First-principles data

LAK run on LiPt₇ (Fm3̄m, no. 225) (remark: doubtful: it includes the strain energy of another functional's geometry) finished: formation energy per atom = -0.20 eV per atom
SevenNet-0 (machine-learned potential) run on SnZnO2 (R-3m) (remark: doubtful: it includes the strain energy of another functional's geometry) finished: formation energy per atom = -1.17 eV per atom
DFT-PBEsol run on YSc4N5 (I4/m) (remark: doubtful: it includes the strain energy of another functional's geometry) finished: formation energy per atom = -1.99 eV per atom
DFT (LDA) run on MgS (P6₃mc, no. 186) finished: formation energy per atom = -1.52 eV per atom; vs observed: MgS (Fm-3m): formation enthalpy -346 kJ/mol, or -1.793 eV/atom (298.15 K)
SevenNet-l3i5 (machine-learned potential) run on Cu8Sb3As (P4mm) finished: formation energy per atom = 0.02 eV per atom
r2SCAN+rVV10 run on WMoSe2Te2 (P-6m2) (remark: doubtful: it includes the strain energy of another functional's geometry) finished: formation energy per atom = -0.40 eV per atom
LAK run on In₂Al₃Sb₂As₃ (R3m, no. 160) (remark: doubtful: it includes the strain energy of another functional's geometry) finished: formation energy per atom = -0.35 eV per atom
PBE+U run on BaSr4V5O15 (P4/mmm) finished: formation energy per atom = -2.88 eV per atom
DFT-PBEsol run on ordered Sn₀.₁Si₀.₄Ge₀.₅ (I4̄m2, no. 119) (remark: doubtful: it includes the strain energy of another functional's geometry) finished: formation energy per atom = 0.05 eV per atom
PET-OMat-S (machine-learned potential) run on Ti₃Ir₃GeSi₂ (P6̄2m, no. 189) finished: formation energy per atom = -0.86 eV per atom
MACE-MPA-0 (machine-learned potential) run on WHf₂ZrS₅Se₃ (Pm, no. 6) (remark: doubtful: it includes the strain energy of another functional's geometry) finished: formation energy per atom = -1.12 eV per atom
MACE-MPA-0 (machine-learned potential) run on InCuTa₂O₆ (R32, no. 155) finished: formation energy per atom = -2.14 eV per atom
DFT-PBEsol run on CaTaSbO6 (F-43m) finished: formation energy per atom = -2.36 eV per atom
MACE-MPA-0 (machine-learned potential) run on Fe5Co2MnNi2 (P4/mmm) finished: formation energy per atom = 0.03 eV per atom
PET-OMat-S (machine-learned potential) run on MoVSe₄ (P6̄m2, no. 187) (remark: doubtful: it includes the strain energy of another functional's geometry) finished: formation energy per atom = -0.69 eV per atom
DFT-r2SCAN run on Hg₄Sb (R3̄m, no. 166) (remark: doubtful: it includes the strain energy of another functional's geometry) finished: formation energy per atom = 0.15 eV per atom
PBE+U run on EuRu₈Zn₃ (I4₁/amd, no. 141) finished: formation energy per atom = 0.10 eV per atom
PBE+D3(BJ) run on Cd2SnZnO4 (Pm) finished: formation energy per atom = -1.14 eV per atom
rev-vdW-DF2 run on ordered PdTe₀.₅Se₁.₅ (Pc, no. 7) finished: formation energy per atom = -0.25 eV per atom
rev-vdW-DF2 run on InB₃N₄ (Pmm2, no. 25) finished: formation energy per atom = -0.16 eV per atom
PBE+D4 run on β-KBiS₂ finished: formation energy per atom = -0.91 eV per atom
DFT-PBEsol run on GeHf₂N₄ (Pm, no. 6) (remark: doubtful: it includes the strain energy of another functional's geometry) finished: formation energy per atom = -1.07 eV per atom
DFT-r2SCAN run on HfZrTi₂N₄ (C2/m, no. 12) finished: formation energy per atom = -1.90 eV per atom
rev-vdW-DF2 run on WMo₃SSe₇ (P3m1, no. 156) (remark: doubtful: it includes the strain energy of another functional's geometry) finished: formation energy per atom = -0.66 eV per atom
PBE+D3(BJ) run on AuGaAsCl (I2₁2₁2₁, no. 24) finished: formation energy per atom = -0.24 eV per atom
PBE+U run on Na₂NiSbF₇ (Imma, no. 74) finished: formation energy per atom = -2.70 eV per atom
r2SCAN+rVV10 run on Mo₄Te₃ (R3̄m, no. 166) (remark: doubtful: it includes the strain energy of another functional's geometry) finished: formation energy per atom = 0.42 eV per atom
DFT (LDA) run on Hg₂ZnSSe₂ (Cm, no. 8) finished: formation energy per atom = -0.39 eV per atom
DFT-PBE run on Ca₂HfSnO₆ (P4/mmm, no. 123) finished: formation energy per atom = -2.64 eV per atom
DFT (LDA) run on ordered Sb₂Se₀.₅Te₂.₅ (Cm, no. 8) (remark: doubtful: it includes the strain energy of another functional's geometry) finished: formation energy per atom = -0.08 eV per atom
DFT-PBEsol run on ordered InSe₀.₅S₀.₅ (Pmn2₁, no. 31) finished: formation energy per atom = -0.50 eV per atom
PET-MAD-S 1.6 (machine-learned potential) run on ordered TiS₁.₂₅Se₀.₇₅ (P3m1, no. 156), P3m1 site ordering, fraction of unlike pairs = 15% (remark: doubtful: it includes the strain energy of another functional's geometry) finished: formation energy per atom = -1.27 eV per atom